DFT results

vacuum-separated HfO2 (011) slab containing 8 cation layers and constructed from the monoclinic structure (space group P21/c), with 3 × (O replaced by NH) on each face per 37 Å² cell by LDA on r²SCAN+rVV10 geometries (remark: not checked against measurements; sensitive to the arrangement of H) → magnitude of the vacuum potential step across the slab 0.01 eV